Within r2SCAN meta-GGA, RuWTa$_3$ (space group Cmcm, no. 63) is found to have a Fermi-level DOS including spin-orbit effects of 0.28 per eV per atom and a SOC-corrected cohesive energy of 7.56 eV per atom.